- InGa₃PSb₃ (P3m1), +1% uniaxial strain along [0001]: PET-OMat-S (machine-learned potential) strain-induced change in total energy 0.724 meV/atom, σ_uniaxial (tensile > 0) 0.784 GPa
- Sc₂CS (R3m): r²SCAN (remark: without LO-TO splitting) highest-frequency Γ mode without LO–TO splitting 548 cm^-1
- CaCd₂Zn₂Se₅ (R3m): GGA-PBEsol (remark: without LO-TO splitting) highest-frequency Γ mode without LO–TO splitting 265 cm^-1
- ZrTi₂SnS₈ (P2/m), +1.5% biaxial strain in the (001) plane: rVV10 (remark: without LO-TO splitting) highest-frequency Γ mode without LO–TO splitting 339 cm^-1
- Na₃IF₂ (P3̄m1): LDA E_f -2.24 eV per atom
- NiGe (P4/nmm), -1.5% biaxial strain in the (110) plane: PET-MAD-S 1.6 (machine-learned potential) strain-induced change in total energy 6.072 meV/atom, average in-plane stress (tensile positive) -5.143 GPa
- TaRuIrAl (Pmmm): SOGGA electronic density of states near the Fermi level (within about 0.2 eV) 0.461 states/eV per atom, ⟨v_F⟩ 5.016 10⁵ m/s
- HgCd₅S₃Se₃ (P3m1): evGW0@r2SCAN calculated energy gap 1.22 eV
- In₃Ga₂Al₂P₇ (I4̄m2): r²SCAN hole effective mass m_h* harmonically averaged over directions 0.277 m_e
- rock-salt SnTe, -2.25% uniaxial strain along [001], other dimensions held: LDA lowest ω_opt(Γ) (< 0 if imaginary) 31.20 cm^-1
- RbB3S5 (P1): r²SCAN lowest ω_opt(Γ) (< 0 if imaginary) 60.42 cm^-1, average high-frequency dielectric constant 3.899, long-wavelength index of refraction (isotropic average) 1.975
- Ag₂CdGeSeTe₃ (Cm), -1% uniaxial strain along [100]: SG4 (remark: doubtful: the gap is so narrow that the bands may be crossed or inverted) calculated min. direct gap 0.177 eV
- RhRuAl₂ (Fm3̄m), on the lattice of RhCoAl2: HSE calculated energy gap 0.00 eV
- NaLiAu₂Pb₂Te₄ (P2): DD-r2SCANH calculated min. direct gap 2.205 eV
- Cd4SnTe5 (R-3m), on the lattice of Pb4SnTe5: r²SCAN average nearest-neighbor distance 3.208 Å, average distance from the Cd site to its 6 nearest neighbors 3.243 Å
- Zr2VAl3 (R-3m): r2SCAN+SOC magnetization M 0.21 μB/atom
- CdHOBr (P6₃mc): HSE calculated energy gap 2.88 eV
- FrAgS (Cmcm): r²SCAN average high-frequency dielectric constant 4.000, long-wavelength index of refraction (isotropic average) 2.000
- Fe₂CoMn₃ (P2/m): GGA-PBEsol (remark: not the ground state; doubtful) atomic volume 10.1 Å³ per atom
- TiNiPd₂ (P4/mmm): LDA E_f -0.61 eV per atom
- MgRuGa (Pmmm): MACE-MPA-0 (machine-learned potential) atomic volume 18.7 Å³ per atom
- Zr₂As (I4/mmm), +2% uniaxial strain along [001], other dimensions held: PET-OMAD-S (machine-learned potential) strain-induced change in total energy 5.465 meV/atom, σ_uniaxial (tensile > 0) 4.532 GPa
- TlCdInI₅Br (P1): HSE highest phonon frequency at q = 0 for the cell used in the calculation 150.8 cm^-1, energy relative to the composition-weighted average of TlCdInBr₆ and TlCdInI₆ in their P312 forms 1.061 meV/atom
- L21 YCu₂In: GGA-PBEsol electronic density of states near the Fermi level (within about 0.2 eV) 0.343 states/eV per atom, ⟨v_F⟩ 6.763 10⁵ m/s, direction-averaged Drude plasma frequency 4.949 eV, ρ_0λ averaged over transport directions 14.23 10⁻¹⁶ Ω m²